First-principles data

According to r2SCAN, the ordered KPbAs0.5Sb0.5(11-20) surface (No. 156) (4.4 Å thick) has an ionization potential (IP) of 2.64 eV.